Calculated properties

We ran r²SCAN on Ca3N2 [#12] and found that its density of states effective mass for electrons is 0.32 m0, its 300 K effective density of conduction-band states N_C is 4.6e+18 cm^-3, its energy separation between the two lowest conduction bands is 0.68 eV, its effective mass of a hole (m*_h) is 1.9 m0, its hole density-of-states effective mass is 2.3 m0 and its N_V (300 K) is 8.8e+19 cm^-3.